crystal & symmetry & method & remark & result \\
\hline
Sn3Se2S2 & C2/m & HSE06 + spin-orbit coupling & - & ni(600 K) 7.2e+15 cm^-3; ni(900 K) 2.7e+17 cm^-3 \\
MgGe2Se3 & Immm & HSE06 + spin-orbit coupling & - & ni(600 K) 6e+15 cm^-3; ni(900 K) 2.4e+17 cm^-3 \\
Ca6AlN5 & P63/mcm & HSE06 + spin-orbit coupling & - & ni(900 K) 1.4e+16 cm^-3 \\
Ag2CdSnSe4 & I-42m & r2SCAN + spin-orbit coupling & The undoped crystal's own electrons and holes change the coefficient by 10 μV/K or more up to 10¹⁸ per cm³ at 300 K, up to 10¹⁹ at 600 K and up to 10²⁰ at 900 K, and the second set's often at heavier doping and lower temperature too. Those values, of which some even have their sign reversed, hang on the gap, and on giving electrons and holes the same relaxation time. r2SCAN usually makes a gap too narrow. HSE06 gives these bands a gap of 0.65 eV & ni(300 K) 1.5e+17 cm^-3; ni(600 K) 2e+18 cm^-3; ni(900 K) 7.3e+18 cm^-3 \\
HgZnSe2 & Cm & r2SCAN + spin-orbit coupling & The undoped crystal's own electrons and holes change the coefficient by 10 μV/K or more up to 10¹⁸ per cm³ at 600 K and up to 10¹⁹ at 900 K, and the second set's often at heavier doping and lower temperature too. Those values, of which some even have their sign reversed, hang on the gap, and on giving electrons and holes the same relaxation time. r2SCAN usually makes a gap too narrow. HSE06 gives these bands a gap of 0.84 eV & ni(300 K) 2.8e+15 cm^-3; ni(600 K) 2.6e+17 cm^-3; ni(900 K) 1.7e+18 cm^-3 \\
Cs2PtI6 & Fm-3m & r2SCAN + spin-orbit coupling & The undoped crystal's own electrons and holes change the coefficient by 10 μV/K or more up to 10¹⁹ per cm³ at 600 K and up to 10²⁰ at 900 K, and the second set's often at heavier doping and lower temperature too. Those values, of which some even have their sign reversed, hang on the gap, and on giving electrons and holes the same relaxation time. r2SCAN usually makes a gap too narrow. HSE06 gives these bands a gap of 1.04 eV & ni(300 K) 2e+15 cm^-3; ni(600 K) 8.7e+17 cm^-3; ni(900 K) 9.4e+18 cm^-3 \\
AgBi2CuO2Se2 & P-4m2 & HSE06 + spin-orbit coupling & - & ni(600 K) 1.8e+16 cm^-3; ni(900 K) 5.9e+17 cm^-3 \\
Cs2Pt3S4 & Fmmm & r2SCAN + spin-orbit coupling & - & ni(900 K) 1.4e+16 cm^-3 \\
Cu2CdSiTeS3 & Cm & r2SCAN + spin-orbit coupling & The undoped crystal's own electrons and holes change the coefficient by 10 μV/K or more up to 10¹⁸ per cm³ at 900 K, and the second set's often at heavier doping and lower temperature too. Those values hang on the gap, and on giving electrons and holes the same relaxation time. r2SCAN usually makes a gap too narrow. HSE06 gives these bands a gap of 1.70 eV & ni(600 K) 2.5e+15 cm^-3; ni(900 K) 1.4e+17 cm^-3 \\
ordered PtSe0.25S0.75 & P-4m2 & HSE06 + spin-orbit coupling & - & ni(900 K) 2.3e+16 cm^-3 \\
spinel ZnSc2Se4 & - & HSE06 + spin-orbit coupling & - & ni(600 K) 6e+15 cm^-3; ni(900 K) 1.9e+17 cm^-3 \\
ZnIn2Te4 & I-4 & r2SCAN + spin-orbit coupling & - & ni(600 K) 3.4e+14 cm^-3; ni(900 K) 3.9e+16 cm^-3 \\
CoAsS & P213 & HSE06 + spin-orbit coupling & - & ni(900 K) 9.6e+15 cm^-3 \\
Cu2CdGeTe2S2 & C2 & HSE06 + spin-orbit coupling & - & ni(600 K) 1.1e+15 cm^-3; ni(900 K) 6.9e+16 cm^-3 \\
Ca2Mg2As2O & I4/mmm & HSE06 + spin-orbit coupling & - & ni(900 K) 1.9e+15 cm^-3 \\
MgSn2O3 & Pnma & HSE06 + spin-orbit coupling & - & ni(900 K) 3.5e+15 cm^-3 \\
Ag2HgGeO4 & Fmm2 & r2SCAN + spin-orbit coupling & The undoped crystal's own electrons and holes change the coefficient by 10 μV/K or more up to 10²¹ per cm³ at 300 K, up to 10²¹ at 600 K and up to 10²¹ at 900 K, and the second set's often at heavier doping and lower temperature too. Those values, of which some even have their sign reversed, hang on the overlap, and on giving electrons and holes the same relaxation time. r2SCAN can close a real gap. HSE06 gives these bands a gap of 0.81 eV & ni(300 K) 4.9e+19 cm^-3; ni(600 K) 1e+20 cm^-3; ni(900 K) 1.7e+20 cm^-3 \\
Ba3SrGe2 & Ibam & HSE06 + spin-orbit coupling & - & ni(300 K) 3.8e+16 cm^-3; ni(600 K) 1.5e+18 cm^-3; ni(900 K) 8e+18 cm^-3 \\
Ca3Te2S & P-3m1 & r2SCAN + spin-orbit coupling & - & ni(900 K) 5.5e+15 cm^-3 \\
Bi3InSe6 & R3m & r2SCAN + spin-orbit coupling & The undoped crystal's own electrons and holes change the coefficient by 10 μV/K or more up to 10¹⁸ per cm³ at 300 K, up to 10¹⁹ at 600 K and up to 10²⁰ at 900 K, and the second set's often at heavier doping and lower temperature too. Those values, of which some even have their sign reversed, hang on the gap, and on giving electrons and holes the same relaxation time. r2SCAN usually makes a gap too narrow. HSE06 gives these bands a gap of 0.30 eV & ni(300 K) 8.3e+16 cm^-3; ni(600 K) 1.9e+18 cm^-3; ni(900 K) 8.6e+18 cm^-3 \\
Ti2GeO6 & P42/mnm & r2SCAN + spin-orbit coupling & - & ni(900 K) 3.8e+15 cm^-3 \\
ordered Ba0.5Sr1.5Ge & Pmc21 & HSE06 + spin-orbit coupling & - & ni(300 K) 1.8e+14 cm^-3; ni(600 K) 1.3e+17 cm^-3; ni(900 K) 1.9e+18 cm^-3 \\
BaLaAgTeS2 & Cmcm & r2SCAN + spin-orbit coupling & - & ni(900 K) 1.5e+16 cm^-3 \\
Sr4SbAsO & I4mm & HSE06 + spin-orbit coupling & - & ni(900 K) 2.1e+15 cm^-3 \\